Computed values

crystal, functional, result
SrZnF4(001) deposited on trigonal Si3N4(10-10), r²SCAN+rVV10 with HSE06 band edges, valence-band offset (film minus the substrate) -3.27 eV; conduction-band offset (film minus the substrate) -1.76 eV
hexagonal BN(0001) on CrCl3(0001), r²SCAN+rVV10, work of separation 0.283 J/m^2; shortest nearest-neighbor distance across the interface 3.35 angstrom; interfacial dipole -0.0657 eV
ScSi(010) on Cu3Au(110), r²SCAN+rVV10, work of separation 3.02 J/m^2; shortest nearest-neighbor distance across the interface 2.31 angstrom; ΔΦ (film relative to the substrate) -1.81 eV
SrWO4(001) deposited on Bi2MoO6(100), r²SCAN+rVV10 with HSE06 band edges, valence-band offset (film minus the substrate) -0.710 eV; conduction-band offset (film minus the substrate) 2.19 eV